Computed values

compound & symmetry & system & functional & remark & result \\
\hline
B1 uranium antimonide(001) slab & - & 9.1 Å slab & LDA & - & density of states within about 0.2 eV of the Fermi level 4.522 states/eV per atom; spin polarisation near the Fermi level 88.50 %; largest spin moment on one atom 2.275 μB \\
LaSc2Ni & P4/mmm & (110) surface, 11.4 Å film & mBEEF & - & density of states within about 0.2 eV of the Fermi level 1.275 states/eV per atom \\
Co1 Rh1 & No. 10 & - & LDA & - & density of states within about 0.2 eV of the Fermi level 1.625 states/eV per atom; spin polarisation near the Fermi level -1.79 %; largest spin moment on one atom 1.456 μB \\
HoAu2 & I4/mmm & (001) surface, 4.5 Å film & PBEsol+U & doubtful & density of states within about 0.2 eV of the Fermi level 1.762 states/eV per atom \\